crystal & symmetry & system & method & remark & result \\
\hline
TaHfO$_4$ & I4$_1$md, No. 109 & - & PBEsol+SOC & - & density of states within about 0.4 eV of the Fermi level 0.457 states/eV per atom \\
InTi$_3$O & Cmmm, No. 65 & - & PBEsol & - & elastic Debye temperature 397.4 K \\
La4Pt4MgCd & C2/m & - & r2SCAN+SOC & - & volume 24 Å³/atom \\
Nb$_4$Ta$_3$Ti & P4/mmm, No. 123 & - & PET-OMat-S (machine-learned potential) & - & formation energy 0.0 eV/atom \\
BaCd2 & Fd-3m & - & PBEsol+D3(BJ) & - & volume 27 Å³/atom \\
SnTi$_3$O$_8$ & Immm, No. 71 & - & HSE06 & - & highest zone-centre vibration of the computed cell 812.1 cm⁻¹ \\
FeCr$_3$Mo$_2$ & R$\bar{3}$m, No. 166 & -3% uniaxial strain along [11-20] & PET-OMat-S (machine-learned potential) & - & energy relative to the unstrained cell 8.368 meV/atom; uniaxial stress, positive in tension -7.195 GPa \\
AuRb$_3$Cl$_2$ & I4/mmm, No. 139 & - & PBEsol & - & mean electron effective mass 0.46 m_e \\
AgSnGaF6 & P3 & -3% biaxial strain in the (0001) plane & r²SCAN & doubtful: two programs disagree under PBEsol & mean distance to the nearest neighbour 2.008 Å; shortest distance from Ag to its first shell of neighbours 2.507 Å; longest distance from Ag to its first shell of neighbours 2.516 Å; strain normal to the (0001) plane 3.004 % \\
Zn$_7$S$_2$Se$_3$Te$_2$ & R3m, No. 160 & - & PBEsol & - & mean electron effective mass 0.10 m_e \\
Cu$_2$Pt$_3$La & P6/mmm, No. 191 & - & MACE-MPA-0 (machine-learned potential) & - & formation energy -0.7 eV/atom \\
GaAlRb$_2$SiGe & Cm, No. 8 & - & r2SCAN-L & - & calculated band gap 0.3 eV \\
Li$_2$RbCsI$_4$ & Imm2, No. 44 & +2% biaxial strain in the (100) plane, other dimensions held & rSCAN & - & energy relative to the unstrained cell 2.740 meV/atom; mean in-plane stress, positive in tension 0.514 GPa \\
Zn$_5$Ni$_4$Ir & P4/mmm, No. 123 & - & MACE-MPA-0 (machine-learned potential) & - & lowest optical phonon at the zone centre (negative if imaginary) 64.66 cm⁻¹ \\
Ba$_3$S$_2$Se & P$\bar{3}$m1, No. 164 & - & PBEsol & - & hole mass (harmonic mean over directions) 0.532 m_e; shear modulus (Hill average) 24.89 GPa; Young's modulus (Hill average) 62.92 GPa; elastic constant C11 75.66 GPa; elastic constant C12 24.74 GPa \\
Al$_3$GaBAs$_5$ & R3m, No. 160 & - & RS-DDH & - & calculated smallest direct gap 0.760 eV \\